Calculated properties

With DFT-PBE, we obtain for jervisite (NaScSi₂O₆) a density ρ of 3.10 g cm⁻³, a ΔE vs. competing phases of -30 meV atom⁻¹ and a cohesive energy of 6.20 eV/atom.